alpha-gallium mononitride, magnesium–arsenic defect pair (Mg_Ga–As_N), charge 0, spin 1/2, about C3v symmetry, nucleus: As with 3 Ga at 2.28 to 2.29 Å and 1 Mg at 2.52 Å, part of the defect and with the most spin; HSE06 hybrid DFT (remark: the isotropic part lacks core polarization; in a test radical the isotropic part was over 25% off the all-electron value); ⁷⁵As A-tensor principal value closest to zero -96.7 MHz; ⁷⁵As A-tensor principal value (second largest in magnitude) -96.7 MHz; principal HFCC A(⁷⁵As), greatest in magnitude 530 MHz
interstitial H at the Σ3 (111)[1-10] symmetric tilt grain boundary in diamond-cubic Si, charge state +1, one solute atom per 1.16 nm²; GGA-PBEsol (remark: not checked against measurements; no finite-size charge correction); ΔE_seg for the lowest-energy segregation site, bulk Si interstitial reference (negative = attractive) -0.08 eV
protonolysis reaction InCl2I(g) + HI(g) → InClI2(g) + HCl(g); ωB97M-V//ωB97X-D3(BJ); Eckart-barrier tunneling enhancement factor at the highest saddle point at 100 °C 1; Eckart-barrier tunneling enhancement factor at the highest saddle point at 200 °C 1; Eckart-barrier tunneling enhancement factor at the highest saddle point at 300 °C 1; Eckart-barrier tunneling enhancement factor at the highest saddle point at 400 °C 1
TiB2 (titanium diboride) (No. 191), chlorine interstitial migration; r2SCAN meta-GGA (remark: not checked against measurements; one hop wasn't confirmed by a DFT saddle, so a barrier may be higher); energy barrier to diffusion parallel to the (001) plane uncorrected for zero-point vibrations 1.15 eV; Em in the (001) plane (incl. ZPE) 1.12 eV
gas-phase abstraction ScCp2Cl + SiCl3 → ScCp2 + SiCl4; ωB97M-V//ωB97X-D3(BJ) (remark: this method missed its lab check on transition metals' reaction enthalpies); ΔHr(T = 298 K) 16.3 kJ mol⁻¹; Gibbs free energy of the products relative to the reactants at 100 °C and 1 bar 23.5 kJ mol⁻¹; Gibbs free energy of the products relative to the reactants at 200 °C and 1 bar 26.0 kJ mol⁻¹; Gibbs free energy of the products relative to the reactants at 300 °C and 1 bar 28.5 kJ mol⁻¹; Gibbs free energy of the products relative to the reactants at 400 °C and 1 bar 31.1 kJ mol⁻¹
fluorinated monoclinic HfO2(-111), with 18.3 F per nm², reaction Hf(Me2amd)3* + F* → Hf vacancy + HfF(Me2amd)3(g) (Me2amd = N,N'-dimethylacetamidinate) at a top Hf atom (originally bonded to 6 F; already out on the surface, 6.3 Å from its lattice site), in a rebuilt form of the surface, 1.31 nm² cell; RPBE//r2SCAN+rVV10 (remark: not checked against measurements; the surface has many rebuilt forms, and lower ones may exist; the surface is metastable, as it has a lower form); E_des(etch product) -0.29 eV
thermal ALD of HfSi on Si-terminated HfSi(210) (axes b < c < a) from Hf(CH3O)(MeCp)2(CH3), then SiH3CH3, doses: 10 Pa for 2 s then 100 Pa for 10 s, with 5 s purges; a mean-field microkinetic model on optB88-vdW//rev-vdW-DF2 (worse than guessing on published processes) (remark: this model missed its lab check; the model has no sink for the precursor's carbon, so any that stays limits growth; no growth of HfSi, with solid SiC favoured; that may be false, as this functional puts deposition too far uphill); net Hf growth per cycle at 100 °C 0.00 atoms/nm²; net Si growth per cycle at 100 °C 0.00 atoms/nm²; net Hf growth per cycle at 200 °C 0.00 atoms/nm²; net Si growth per cycle at 200 °C 0.00 atoms/nm²; net Hf growth per cycle at 300 °C 0.00 atoms/nm²; net Si growth per cycle at 300 °C 0.00 atoms/nm²
B(OH)2-OSi(OH)3 + F⁻ reaction in water (B-O cleavage, borosilicate glass cluster model), etchant at 1 mol/L, no additional explicit waters, associative path; ωB97M-V/SMD//B3LYP-D4 (remark: this method missed its lab check; the change with temperature is unreliable; with so few waters the barrier may be far off); Gibbs free energy barrier at 80 °C (largest rise from the reactants or any preceding minimum) 82.2 kJ mol⁻¹; decadic logarithm of the Eyring–Polanyi rate per bond in s⁻¹ at 80 °C with etchant at 1 mol dm⁻³ 0.7
amorphous In-Ga-Zn oxide (In:Ga:Zn = 2:1:3), Zn atom (bonded to 4 O; 3.89 Å from the defect) at an O vacancy (charge +2; the missing O was bonded to 3 In and 1 Zn; nearest metals In at 2.1 Å, In at 2.4 Å, In at 2.7 Å, Zn at 2.8 Å and Zn at 3.4 Å); r2SCAN meta-GGA (remark: not checked against measurements; a learned potential made the glass; includes a lasting rearrangement of the glass; without the cell's charged background, about 0.2 eV higher per unit of positive charge; with the core hole its sign may differ); initial-state Zn 1s binding energy relative to the average for zinc in the defect-free film -0.31 eV; Zn 1s binding energy shift in the initial-state approximation, relative to the same atom without the defect 0.10 eV
amorphous InGaZnO_x (In/Ga/Zn molar ratio 2/3/1), Ga atom (bonded to 4 O; 1.93 Å from the defect) at an O vacancy (charge +2; the missing O was bonded to 1 In and 2 Ga; nearest metals Ga at 1.9 Å, In at 2.0 Å, Ga at 2.2 Å, In at 2.9 Å and Ga at 3.6 Å); HSE06 on r2SCAN geometries (remark: such values missed their lab check; a learned potential made the glass; includes a lasting rearrangement of the glass); ⁷¹Ga quadrupole coupling constant (C_Q) -13.7 MHz
zinc-blende carborundum, vacancy–phosphorus defect pair (V_Si–P_Si), ground-state structure at each charge state q; DD-r2SCAN (remark: the spin is unsure; not checked against measurements); (−/0) CTL above the VBM 2.12 eV; pressure coefficient of the (0/-1) charge transition level with respect to the valence band edge 1 meV/GPa; pressure coefficient of EC − ε(0/-1) -3 meV/GPa
monoclinic HfO2(010) film with Mo(110) top and bottom electrodes and 5.6 × 10¹⁴ cm⁻² of extra oxygen, Hf atom (bonded to 1 H at 1.98 Å and 6 O at 2.06 to 2.29 Å; bonded to the added H; 2.7 Å into the monoclinic HfO2(010) from the electrode's outer plane) at interstitial H (1.6 Å into the monoclinic HfO2(010) from the electrode's outer plane) in a stack; r2SCAN ΔSCF (remark: atoms' shifts narrowly missed their lab check; one small model of the interface; the shift's zero is unsure by a few tenths of an eV; the frozen core made Hf's shifts 21% too large in test molecules); binding-energy shift of the Hf 4f photoelectron line from its mean position in defect-free m-HfO2(010) at 3–5.5 Å from the metal -0.73 eV